First-principles data

With r²SCAN, we obtain for AlBe3CuO5 (P6_3mc) a volume of 8.0 A^3/atom.
With r2SCAN+rVV10, we obtain for Bi11CoEr10Ni7Zr (P1) a volume of 23.1 A^3/atom.